Y₂Ge₂O₇ (P2₁/m) | Boltzmann equation in r2SCAN | fraction of the phonon thermal conductivity carried by interband tunneling at 300 K (r2SCAN BTE) 5.58 % | max-to-min anisotropy ratio of the phonon thermal conductivity at 300 K from r²SCAN BTE calculations 1.32 | lattice contribution to the thermal conductivity along the least conducting axis at 300 K, calculated by solving the BTE with the r²SCAN functional 5.94 W m-1 K-1 | mean relative phonon linewidth at 300 K (BTE, r2SCAN) 1.81 % | κ_l,avg (300 K, phonon BTE, r2SCAN) 6.71 W m-1 K-1 | r2SCAN orientationally averaged lattice thermal conductivity κ_lat for 20 nm grains at 300 K 2.49 W m-1 K-1